Simulation summary

DFT (r2SCAN) gives HfNb3C4 in Pm-3m a total magnetic moment per atom of 0.00 μ_B/atom.
r2SCAN+rVV10 predicts that the rubidium manganese fluoride Rb2MnF8 in No. 62 (remark: the magnetic order is undecided) has a total magnetic moment per atom of 0.09 μ_B/atom.
DFT (r2SCAN) predicts that the copper mercury gallium telluride CuHg2GaTe4 in No. 82 has a total magnetic moment per atom of 0.00 μ_B/atom.
DFT (r2SCAN) predicts that Ca3Au3In intermetallic in No. 62 has a total magnetic moment per atom of 0.00 μ_B/atom.